First-principles data

## orthorhombic La2Ag3 (Cmcm)
DFT (r2SCAN) results
mean net atomic charge of La from Bader analysis: 1.32 e
mean net atomic charge of Ag from Bader analysis: -0.88 e

## orthorhombic RbNiPuS3 (Cmcm)
DFT (r2SCAN) results
barycentre of the filled part of the Pu 5f band referenced to the valence band edge E_v: -1.37 eV
number of 3p electrons per sulfur atom in filled states: 4.6
barycentre of the filled part of the S 3p band referenced to the valence band edge E_v: -3.22 eV